First-principles data

| crystal | symmetry | theory | energy relative to the rutile phase [meV atom⁻¹] |
|---|---|---|---|
| RuO2 | Fm-3m | MACE-MPA-0 (machine-learned potential) | 316.6 |